Simulation summary

With r2SCAN+rVV10, we obtain for a free-standing (-111) film of 5 cation layers cut from monoclinic (P21/c) Hf0.5Zr0.5O2 (Hf and Zr in alternate planes, with 5 H2O taken up on each face per 44 Å² cell) (remark: not checked against measurements; some molecules are loosely bound and turn easily; sensitive to the arrangement of H; the k-mesh can miss a band edge) a χ (from bulk CBM, face with higher E$_{vac}$) of 1.66 eV and a bulk-based EA of the surface with the lower E$_{vac}$ of 1.58 eV.
With ωB97M-V//ωB97X-D3(BJ), we obtain for the gas-phase dissociation GaMe2(OiPr)⁺ → GaMe2⁺ + OiPr (remark: not checked against measurements) a dissociation energy D_0 of 1.40 eV.
With HSE06 on r2SCAN geometries, we obtain for a Ga atom (bonded to 5 O; 3.87 Å from the defect) at interstitial H (charge -1; as H on metal; nearest metals Zn at 1.5 Å, Ga at 2.1 Å, In at 3.3 Å, Zn at 3.4 Å and Ga at 3.5 Å) in amorphous indium gallium zinc oxide with an atomic ratio of In:Ga:Zn = 1:2:1 (remark: such values missed their lab check; a learned potential made the glass; usually not the lowest form at this charge; includes a lasting rearrangement of the glass; the sign means little, as η is near 1) a gallium-71 quadrupolar coupling C_Q of 11.0 MHz.
With DFT (PBEsol), we obtain for wurtzite AlN co-doped with Zn (16.7% of cation sites) and Zr (16.7% of cation sites) ((0001) film at -3% biaxial strain, one quasi-random Al32Zn8Zr8N48 cell, single domain) (remark: the same calculation in r2SCAN+rVV10 missed its lab check) an effective piezoelectric coefficient d$_{33}$,f of a clamped film along the film normal of 4.76 pm/V.